r2SCAN run on Y4Zn3Al (space group Pmmm), Hf substituting for Y (next to 2 Al and 6 Zn), 1 in 16 finished: density of states within about 0.4 eV of the Fermi level = 0.668 states/eV per atom
PBEsol run on (001)-oriented rock-salt gallium(III) phosphide surface, t_film = 5.1 Å finished: surface energy = 0.5 J/m²; vs observed: GaP (zinc-blende, F-43m): surface energy 1.9 J/m² ((110) face)
PET-OMat-S (machine-learned potential) run on Ta2CuAl5 (space group P4/mmm), neutral aluminum vacancy (next to 8 Al and 4 Ta), 32-atom cell, chemical potentials of the pure elements finished: formation energy = 2.7 eV
r2SCAN run on α-Ta5Si3 (space group I4/mcm), Sn substituting for Ta (11-fold site), 5% Sn finished: lattice constant a = 6.545 Å, lattice constant c = 11.92 Å, mean distance from the doped site to its 11 nearest neighbours = 2.916 Å, change in volume per atom = 1.045 %
r2SCAN+rVV10 run on NbNiGe (space group Pnma) finished: density of states within about 0.4 eV of the Fermi level = 0.585 states/eV per atom
N12 run on Cu2HgSnTe4 (space group I-42m), Ge substituting for Te, 1 in 16 finished: substitution energy = 1.5 eV
HSE06 run on NiAuIn4 (space group P4/mmm) finished: density of states within about 0.2 eV of the Fermi level = 0.299 states/eV per atom
PBEsol run on (001)-oriented TiIrGe surface (space group Pnma), t_film = 3.7 Å finished: density of states within about 0.2 eV of the Fermi level = 0.788 states/eV per atom
r2SCAN0 run on Cd3HgS3Se (space group Amm2), neutral cadmium antisite on the mercury site, 32-atom simulation cell finished: calculated widest gap near the Fermi level = 2.416 eV, calculated gap between filled and empty levels = 2.416 eV
r2SCAN+SOC run on BaIrPdIn2 (space group P4/nmm) (remark: doubtful: it includes the strain energy of another functional's geometry) finished: formation energy = -0.5 eV per atom
HSE06 run on tungsten telluride (space group P-6m2), freestanding sheet, 2-layer slab finished: electron effective mass = 0.27 electron masses
BEEF-vdW run on (110)-oriented LaRhGe surface (space group I4_1md), t_film = 12.2 Å (remark: doubtful: it includes the strain energy of another functional's geometry) finished: surface energy = 1.0 J/m²